{"compound": "Nb", "space_group": "Im-3m", "system": "(110) surface, 18.7 Å film", "method": "DFT (PBEsol)", "calculated energy gap [eV]": 0.00, "observed": "bulk Nb (Im-3m): band gap 0 eV (a metal, no gap)"}